We ran PET-OMAD-S (machine-learned potential) on CdMgZn₃O₅ in P1, triclinic (+2.4% strain applied along the [010] axis) and found that its energy relative to the unstrained cell is 2.116 meV/atom and its uniaxial stress, positive in tension is 2.373 GPa.
We ran revTPSS on VCrIr₆ in P4/mmm, tetragonal and found that its density of states within about 0.2 eV of the Fermi level is 0.698 states/eV per atom, its spin polarisation near the Fermi level is 36.67 % and its largest spin moment on one atom is 1.903 μB.
We ran DFT (PBEsol) on Lu₂Ge₂Te₇ in C2/m, monoclinic and found that its density is 6.102 g/cm³, its mean distance to the nearest neighbour is 2.687 Å, its lattice constant a is 10.08 Å, its lattice constant b is 11.47 Å, its lattice constant c is 6.625 Å and its β of the conventional cell is 99.33 °.
When vacancy-ordered double perovskite Rb₂SeBr₆ in Fm3̄m, cubic ([111] axis strained by +2.4%, remaining dimensions unchanged) is calculated with DFT (PBEsol) (remark: doubtful), the hole mass (harmonic mean over directions) is 1.033 m_e.
When strontium orthostannate in P4₂/ncm, tetragonal ((001) biaxial strain, ε_∥ = +3.6%, ε_⊥ = 0) is calculated with DFT (r2SCAN) (remark: doubtful), the hole mass (harmonic mean over directions) is 8.541 m_e.
We ran DFT (r2SCAN) on Ge3SSeTe in Cm (remark: doubtful: it relaxed to a cell whose proportions differ from the given one's by over 8%) and found that its volume is 24.5 Å³ per atom.
When Nb₅Mo in Cmmm, orthorhombic is calculated with hybrid DFT (HSE06), the calculated band gap is 0.00 eV.
We ran rVV10 on C₆H₁₆O₁₄ in P1̄, triclinic ((001) biaxial strain, ε = -1.5%) and found that its hole mass (harmonic mean over directions) is 1.861 m_e.
We ran DFT (r2SCAN) on MnFe3Pt3Ni in Pmm2 (remark: doubtful: it includes the strain energy of another functional's geometry) and found that its energy of formation is -0.30 eV per atom.
When GdAu₂Pb in Fm3̄m, cubic is calculated with DFT (PBEsol), the density is 14.27 g/cm³, the mean distance to the nearest neighbour is 3.060 Å, the lattice constant a is 7.067 Å and the mean distance from the Pb site to its 8 nearest neighbours is 3.060 Å.
We ran DFT (PBEsol) on Ga3AlPSb3 in Pmm2 and found that its bulk modulus is 58 GPa.
We ran DFT (PBEsol) on Pd₃CoPtNi₅ in Pm, monoclinic and found that its density is 11.73 g/cm³, its mean distance to the nearest neighbour is 2.514 Å, its lattice constant a is 6.344 Å, its lattice constant b is 2.635 Å, its lattice constant c is 7.550 Å and its β of the conventional cell is 103.5 °.
We ran hybrid DFT (HSE06) on NaSr₂Fe₂N₃ in C2/c, monoclinic ([100] axis strained by -4.5%, remaining dimensions unchanged) and found that its calculated smallest direct gap is 1.750 eV and its largest spin moment on one atom is 3.003 μB.
We ran DFT (LDA) on RhNi₇ in Fm3̄m, cubic ((001) biaxial strain, ε = -2.4%) and found that its density of states within about 0.2 eV of the Fermi level is 1.774 states/eV per atom, its spin polarisation near the Fermi level is -48.07 %, its largest spin moment on one atom is 0.724 μB, its magnetocrystalline anisotropy (positive for an easy axis) is -0.022 meV/atom, its magnetocrystalline anisotropy per volume (positive for an easy axis) is -0.349 MJ/m³ and its orbital moment of the most magnetic element is 0.039 μB.
We ran DFT (PBEsol) on Sr₂Co₃Sb₄ in P4̄m2, tetragonal and found that its volume is 22.3 Å³ per atom.
When NiIrGe₂ in P2₁/c, monoclinic ((001) biaxial strain, ε = -2.25%) is calculated with PET-OMat-S (machine-learned potential), the energy relative to the unstrained cell is 10.60 meV/atom and the mean in-plane stress, positive in tension is -5.260 GPa.